Simulation summary

With HSE06 hybrid DFT, we obtain for Sn_In-O_i in bixbyite In2O3 (in its lowest form at each charge) (remark: the pair may not be bound; the supercell may bias an open shell's anisotropy; not checked against measurements) a variation in defect formation energy with Fermi level at the top of the valence band, charge state +2, isotropic volume change of -1.5% of 156 meV, a variation in defect formation energy with Fermi level at the top of the valence band, charge state +2, isotropic volume change of +1.5% of -153 meV, a ΔEf at -2% biaxial strain in the (001) plane, lowest-energy defect orientation, q = +2, EF = E_VBM of 204 meV, a ΔEf at +2% biaxial strain in the (001) plane, lowest-energy defect orientation, q = +2, EF = E_VBM of -204 meV, a change in defect formation energy at -1% strain under uniaxial stress along [110] for charge state +2, most favorable orientation, Fermi level at the VBM of -3 meV and a change in defect formation energy at +1% strain under uniaxial stress along [110] for charge state +2, most favorable orientation, Fermi level at the VBM of -95 meV.

With r2SCAN meta-GGA, we obtain for an In atom (bonded to 5 O and 1 H; to 5 O without the defect; 2.08 Å from the defect) at interstitial H (charge -1; as H on metal; nearest metals In at 1.8 Å, In at 2.1 Å, In at 2.4 Å, Zn at 3.0 Å and Zn at 3.1 Å) in amorphous In-Zn oxide (In:Zn = 2:1) (remark: such values missed their lab check, which had only other elements; a learned potential made the glass; usually not the lowest form at this charge) a ¹¹⁵In quadrupole coupling C_Q (eQV_zz/h) of 371 MHz and an EFG tensor asymmetry of 0.53.

Calculations on a C atom (bonded to 3 H and Si; one of 3 alike) of intact adsorbed SiHMe3 on bare monoclinic HfO2(-111) (coverage 0.76 per nm²) with HSE06 ΔSCF on r2SCAN+rVV10 geometries (remark: not checked against measurements) yield a core-level C 1s binding-energy shift (relative to C bonded to 3 H and Si in gaseous SiHMe3) of -0.15 eV.

Calculations on gaseous Co(HCOO)Cl with ωB97M-V//ωB97X-D3(BJ) yield a GS spin multiplicity of 4.